First-principles data

Within LAK + defect scattering theory, interstitial N next to a vacancy of Cu in CuAl (C2/m) (vacancy on the 2a Cu site, cell with β = 125°) (remark: not checked against measurements) is found to have an orientationally averaged specific residual resistivity (dilute limit) of 26.4 μΩ cm per at.%. A Si dangling bond (backed by two Si and one Ge, a centre of the Pb family) with B in place of the Si near the interface of SiO2 on Si0.75Ge0.25(001) strained to Si (0.9 Å into the Si0.75Ge0.25 from interface 1) was studied in r2SCAN (remark: one site in one model; shallow levels aren't counted), where its sole stable charge state within the Si0.75Ge0.25 band gap equals 0.00 e. Within HSE06 ΔSCF on r²SCAN geometries, a pair made of strontium substituting for hafnium and tungsten substituting for hafnium in HfZrO4 (Pc, no. 7) (polar orthorhombic phase, Hf and Zr in alternate (001) planes, charge 0, atom: O with 1 W at 1.79 Å, 1 Zr at 2.32 Å and 1 Sr at 2.48 Å, 1.8 Å from the defect) (remark: such values missed their lab check) is found to have an O 1s BE shift referenced to the same crystallographic site in the pristine host of 1.10 eV and a ΔEB(O 1s) relative to the perfect-crystal O site average of 0.86 eV. Within RPBE on r²SCAN geometries, interstitial zinc diffusion in tetragonal Ta (P4_2/mnm, no. 136) (remark: not checked against measurements; activation energies built on it missed their lab check) is found to have a diffusion barrier along [001] of 0.82 eV and an activation energy for migration in three dimensions of 0.95 eV. Within HSE06 ΔSCF on r²SCAN+rVV10 geometries, a C atom (in C5H14NOSn; bonded to 3 H and N; one of 2 alike) of the adsorbed product of the step O-Sn(iPr)(NMe2)2* + H2O → O-Sn(iPr)(NMe2)(OH)* + HNMe2 (earlier: Sn(iPr)(NMe2)3 binds at O-H and loses NMe2 as HNMe2) on amorphous InGaZnO4 with 6.9 OH groups/nm² (surface coverage 0.86 nm⁻²) (remark: not checked against measurements; one small patch, and a learned potential made the glass; the surface is metastable, as it has a lower form; the product may have lower forms) is found to have a core-level C 1s binding-energy shift (relative to C bonded to 3 H and N in gaseous Sn(iPr)(NMe2)3) of -0.31 eV. Within RPBE//rev-vdW-DF2, Mo((CH3)3CN)2(N(CH3)2)2 adsorbed on Mo(321) precovered with 5.4 Si per nm² (1.67 nm² cell) (remark: the same calculation in rev-vdW-DF2 missed its lab check on clean surfaces) is found to have a ΔE_ads (negative for stable adsorption) of 1.16 eV. A ruthenium interstitial defect in cubic Zn4SeS3 (P-43m, no. 215) (ordered alloy) was studied in r²SCAN with HSE06 band edges (remark: a lower state may be missing), where its zero-phonon line for electron capture in charge state +2 equals 1.77 eV, its E_rel (e⁻ capture at q = +2) equals 0.48 eV, its mean energy of the phonons coupled to electron capture by a center of charge +2 equals 21 meV, its Huang–Rhys factor (lower bound) for electron capture in the +2 charge state equals 23.0, its classical electron capture barrier for charge state +2 equals 0.88 eV and its full width at half maximum of the emission band at 300 K for electron capture at charge +2 equals 0.38 eV. Within r²SCAN with HSE06 band edges, a silicon interstitial defect in inverse spinel Zn2SnO4 (P4_122, no. 91) (remark: a lower state may be missing; a further charge may be stable) is found to have a lowest charge state that is stable of 3 e.